| Formula | Symmetry | Case | Theory | Calculated energy gap [eV] |
|---|---|---|---|---|
| tetragonal WGeSi | I4mm, tetragonal | - | PBEsol+SOC | 0.00 |
| orthorhombic Al3P2As | Imm2, orthorhombic | -2.25% [001] uniaxial strain | HSE06@PBE | 2.01 |